First-principles data

According to SCAN, a rutile-type CaBr2(001) slab (6.6 Å film) has an EA of 1.81 eV.

At the MACE-MPA-0 (machine-learned potential) level, Hf incorporated on the Y sublattice (site 1 of 2) in rhombohedral Y2Ni2SiTe [R3m] (1 in 8) shows a substitutional energy of 0.21 eV.

According to DFT-PBE, the (110) surface of γ-TiAl [P4/mmm] (11.9 Å film) (remark: doubtful: it includes the strain energy of another functional's geometry) has an E_surf of 1.61 J m⁻².

At the HSE03 level, a sheet of BiSb3O4Br4 (remark: doubtful) shows an EA of 4.73 eV.

At the PBE+D3(BJ) level, Sb incorporated on the Te sublattice in trigonal Mo2Se3Te [P-3m1] (1 in 6) (remark: doubtful) shows a total spin moment m_s of the cell of 0.375 μB and a largest local magnetic moment (spin contribution) of 0.061 μB.

According to WC, the (100) surface of SrPd2As2 [P4/nmm] (6.7 Å film) (remark: doubtful: it includes the strain energy of another functional's geometry) has an E_surf of 1.01 J m⁻².

At the DFT-PBEsol level, a neutral vacancy on the Te sublattice (site 6 of 6) in trigonal MgMnTe2 [P3m1] (36-atom cell, from the pure elements) shows a ΔE_f of 3.57 eV.

At the WC level, the (0001) surface of rhombohedral Bi [R-3m] (7.8 Å film) shows a workfunction of 4.02 eV. As measured, Bi (rhombohedral, R-3m) has a work function of 4.34 eV.